Calculated properties

Calculations on an isolated slab with 6 metal-atom layers built from bulk P21/c ZrO₂ in the (100) orientation (2 HF(ads) per side per cell, cell area 28 Å²) with LDA on r2SCAN+rVV10 geometries (remark: not checked against measurements) yield a γ_surf (mean of both faces, relative to the crystal and free HF at 0 K) of -0.9 J/m², an energy with respect to the bulk monoclinic (P21/c) phase and isolated HF at 0 K of -264.8 meV per cation and a [E(slab + n HF) − E(bare slab) − n E(HF)]/n of -2.366 eV.

Calculations on a free-standing (111) film of 5 cation layers cut from monoclinic (P21/c) HfO2 (with 1 HF taken up on each face per 49 Å² cell) with LDA on r2SCAN+rVV10 geometries (remark: not checked against measurements) yield a γ_surf (mean of both faces, relative to the crystal and free HF at 0 K) of 0.8 J/m², an energy with respect to the bulk monoclinic (P21/c) phase and isolated HF at 0 K of 245.1 meV per cation and a [E(slab + n HF) − E(bare slab) − n E(HF)]/n of -2.535 eV.

Calculations on an isolated slab with 8 metal-atom layers built from bulk P21/c Hf₀.₅Zr₀.₅O₂ in the (1̄01) orientation (Hf and Zr alternating plane by plane, 1 surface O swapped for 2 F apiece on each side of a cell of area 35 Å²) with HSE06 on r2SCAN+rVV10 geometries (remark: not checked against measurements) yield a γ_surf (mean of both faces, relative to the crystal and free HF and H2O at 0 K) of 0.2 J/m², an E_form referenced to monoclinic P21/c bulk and free molecular HF and H₂O at 0 K of 44.1 meV per cation, a formation energy of the F-substituted slab from the clean slab and HF with loss of H₂O, per O replaced by 2 F (negative if favourable) of -2.732 eV, a magnitude of the vacuum-level step across the film of 0.00 eV and a change in ionization potential relative to the bare film (from the bulk VBM, averaged over both surfaces) of 2.09 eV.